| Compound | Space group | Case | Method | Remark | Result |
|---|---|---|---|---|---|
| In2Te5 | #36 | nanosheet, 1 layer | rev-vdW-DF2 | - | calculated band gap 1.05 eV |
| GeSi3 | P2/m | - | PBE0 | - | calculated widest gap near the Fermi level 1.748 eV; calculated gap between filled and empty levels 1.748 eV |
| MoHfN2 | #187 | point defect Na_Hf, 1 in 9 | r2SCAN meta-GGA | - | lattice constant a 2.944 Å; lattice constant c 5.776 Å; mean distance from the doped site to its 6 nearest neighbours 2.363 Å; change in volume per atom -0.592 % |
| monoclinic CoAs2(010) slab | - | 5.8 Å film | r2SCAN+rVV10 | - | ionization potential 5.10 eV |
| HfSnSe4 | C2/m | sheet, 2 layers | PBE+D3(BJ) | - | density of states within about 0.2 eV of the Fermi level 0.224 states/eV per atom |
| NiZnSb | F-43m | Ag substituting for Ni, 1 in 8 | MACE-MPA-0 (machine-learned potential) | - | substitution energy 1.02 eV |
| LiCsTeO4(100) slab | #82 | 9.1 Å film | SevenNet-0+D3(BJ) (machine-learned potential) | - | surface energy 0.39 J/m² |
| Si4SnGe3 | P-43m | - | r2SCAN meta-GGA | - | volume 22.7 Å³ per atom |
| Ta3NbN4O4 | Cm | Mo substituting for Ta (site 1 of 3), 1 in 12 | DFT (PBEsol) | - | net spin moment of the cell 1 μB |
| Al2GaN3 | #156 | point defect S_N (site 5 of 6), 1 in 24 | DFT (PBE) | - | lattice constant a 3.184 Å; lattice constant c 15.49 Å; mean distance from the doped site to its 4 nearest neighbours 2.269 Å; change in volume per atom 2.992 % |
| cobalt pentlandite (Co9S8) | - | point defect Ni_Co (6-fold site), 1 in 18 | DFT-LDA | doubtful: it includes the strain energy of another functional's geometry | substitution energy 0.59 eV |
| Mo2SeS3 | Cm | sheet, 2 layers | HSE06 hybrid DFT | doubtful | electron affinity 3.96 eV |
| K3P(0001) slab | #194 | 14.6 Å film | DFT (PBEsol) | - | electron affinity 1.63 eV |
| D022 Pd3V(100) slab | #139 | 3.8 Å film | PBE+rVV10L | - | net moment 0.39 μB per atom |
| ordered InSe0.5S0.5 | #160 | nanosheet, 1 layer | PBE+D3(BJ) | - | energy of formation -0.48 eV per atom |
| wurtzite ZnS(10-10) slab | #186 | 6.6 Å film | r2SCAN meta-GGA | - | mean distance to the nearest neighbour 2.249 Å; distance between the film's outermost nuclei 4.726 Å; shortest distance between two atoms 2.211 Å |
| ordered Sc0.5In0.5N(010) slab | #59 | 9.2 Å film | PET-MAD-S 1.6 (machine-learned potential) | - | surface energy 1.11 J/m² |
| GaIn5PSbAs4 | #8 | - | DFT (PBE) | - | mean distance from Sb to its 4 nearest neighbours 2.799 Å; mean distance from As to its 4 nearest neighbours 2.656 Å |
| Ni2IrCoSi4 | #11 | - | GFN1-xTB (tight binding) | doubtful: it relaxed to a cell whose proportions differ from the given one's by over 8% | bulk modulus 127 GPa |
| TaW3N4 | C2 | neutral N vacancy (next to 1 Ta and 5 W), 24-atom cell | DFT (PBE) | - | mean outward shift of the defect site's first shell of neighbours -0.015 Å; largest shift of a host atom 0.086 Å |
| γ-InSe | - | point defect Cd_In (site 1 of 2), 1 in 14 | r2SCAN+rVV10 | - | substitution energy 0.86 eV |
| ordered Hf0.5Ti0.5O2 | #8 | neutral point defect V_Hf (site 2 of 2), 36-atom cell | DFT (PBE) | - | mean outward shift of the defect site's first shell of neighbours 0.101 Å; largest shift of a host atom 0.370 Å |
| Al5P2As3 | Cm | (010) surface, 4.0 Å film | DFT (PBEsol) | - | mean distance to the nearest neighbour 2.339 Å; distance between the film's outermost nuclei 2.599 Å; shortest distance between two atoms 2.297 Å |
| Ti6CN5 | #2 | neutral point defect V_Ti (next to 6 N), 24-atom cell, from the pure elements | r2SCAN meta-GGA | - | defect formation energy 3.71 eV |
| Sc2S3 | #12 | point defect Se_S (site 1 of 2), 1 in 18 | DFT (PBEsol) | - | lattice constant a 6.326 Å; lattice constant b 10.96 Å; lattice constant c 6.304 Å; mean distance from the doped site to its 4 nearest neighbours 2.656 Å; change in volume per atom 0.697 % |
| PdCo(11-20) slab | #166 | 8.0 Å film | DFT-LDA | - | density of states within about 0.2 eV of the Fermi level 1.343 states/eV per atom; spin polarisation near the Fermi level -75.06 %; largest spin moment on one atom 2.050 μB |
| ordered MoS0.75Se0.5Te0.75 | #8 | - | SevenNet-0+D3(BJ) (machine-learned potential) | - | bulk modulus 50 GPa |
| MoC | #194 | - | PET-OMat-S (machine-learned potential) | - | volume 10.5 Å³ per atom |
| NaFeAs | P4/nmm | (100) surface, 7.7 Å film | DFT (PBEsol) | doubtful | density of states within about 0.2 eV of the Fermi level 1.202 states/eV per atom |
| LaRbS2 | #166 | point defect Y_La, 1 in 7 | rev-vdW-DF2 | doubtful: it includes the strain energy of another functional's geometry | substitution energy 0.01 eV |
| ordered NiGe0.5Si0.5 | #31 | - | DFT (PBEsol) | - | energy of formation -0.48 eV per atom |
| hcp Ag | - | - | DFT (PBE) | - | density of states within about 0.2 eV of the Fermi level 0.274 states/eV per atom; mean Fermi velocity 13.64 10⁵ m/s |